Computed values

KCa5Mg5AlSi12O36 (space group C2) by r2SCAN meta-GGA => shear modulus 77 GPa, elastic modulus 191 GPa